Computed values

formula & symmetry & system & functional & remark & result \\
\hline
InGaTe2 & I222 & - & PBE & doubtful: the gap is so narrow that the bands may be crossed or inverted & theoretical band gap 0.10 eV \\
PbSiCS & No. 160 & at 2 GPa & PBE & - & electron effective mass 0.26 m_0 \\